Computed values

With DFT (PBEsol), we obtain for substitutional C on the N site (site 4 of 4) in alpha-silicon nitride (1-in-16 replacement) an a-axis lattice constant of 7.811 Å, a unit-cell parameter c of 5.639 Å, a mean dopant-site bond length (CN = 3) of 1.813 Å and a volumetric strain based on volume per atom of 1.028 %.
With r2SCAN meta-GGA, we obtain for CoTa₂ (101) in No. 140 (film thickness 5.8 Å) (remark: doubtful: it includes the strain energy of another functional's geometry) a γ_surf of 3.03 J/m2.
With MACE-MPA-0 (machine-learned potential), we obtain for the (100) surface of RuCoGeSi in P21 (13.9 Å film) a γ_surf of 1.84 J/m2.
With DFT (PBEsol), we obtain for an isolated sheet of Sc₂Te₃ (scandium(III) telluride) a valence band maximum below the vacuum level of 5.21 eV.